Calculated properties

Formula & System & Functional & Nearest-neighbor distance from the molecule's O to surface Ti [Å] & Vertical position of the precursor's Mo atom relative to the topmost non-hydrogen atom of the unperturbed layer, positive above [Å] & Adsorbate net charge from Bader analysis [e] \\
\hline
bare TiN(100) & Mo(CO)6 adsorbed on a full inhibitor layer of 1,3-dimethylimidazol-2-ylidene (bound by IMe → C5H7N2* + ½ H2; 3.4 per nm²), less one molecule per cell,, 1.78 nm² cell & r2SCAN+rVV10 & 2.49 & 0.4 & -0.62 \\